First-principles data

Within PBEsol on rescaled r2SCAN geometries, a S_i center in cubic PtAl2 (#225) (S pushes one Pt aside and takes its lattice position, H2S/H2 atmosphere at 1 bar of each gas, barring compound formation) (remark: not checked against measurements; the lowest interstitial has a host atom off its site, which may take a high barrier to reach; in the undisturbed crystal it would dissolve less, bind to vacancies much more strongly and perhaps move faster; beyond the dilute limit, so only a formal value) is found to have a log10 of the sulfur solubility (atoms per host atom) at 100 °C of 1.1, a log10 of the sulfur solubility (atoms per host atom) at 400 °C of -0.2 and a log10 of the sulfur solubility (atoms per host atom) at 800 °C of -0.6.

A S_i center in tetragonal MoSi2 (#139) (P_S2 = 1 bar, solid solution only, compounds not considered) was studied in r2SCAN+rVV10 on rescaled r2SCAN geometries (remark: not checked against measurements), where its log10 of the sulfur solubility (atoms per host atom) at 100 °C equals -82.7, its log10 of the sulfur solubility (atoms per host atom) at 400 °C equals -48.0 and its log10 of the sulfur solubility (atoms per host atom) at 800 °C equals -31.8.

Interstitial S in CoSi (P213) (under 1 bar each of H2S and H2, if no compound forms) was studied in PBEsol on rescaled r2SCAN geometries (remark: not checked against measurements; the small cell strains the interstitial, raising its energy), where its log10 of the sulfur solubility (atoms per host atom) at 100 °C equals -92.6, its log10 of the sulfur solubility (atoms per host atom) at 400 °C equals -52.6 and its log10 of the sulfur solubility (atoms per host atom) at 800 °C equals -33.9.

Within r2SCAN+rVV10 on rescaled r2SCAN geometries, one sulfur atom captured by a single vacancy in cubic W (#223) (ground-state W site, vacancies at equilibrium, 1 bar H2S + 1 bar H2, ignoring compound formation) (remark: not checked against measurements) is found to have a log10 of the sulfur solubility (atoms per host atom) at 100 °C of -31.0, a log10 of the sulfur solubility (atoms per host atom) at 400 °C of -18.0 and a log10 of the sulfur solubility (atoms per host atom) at 800 °C of -11.9.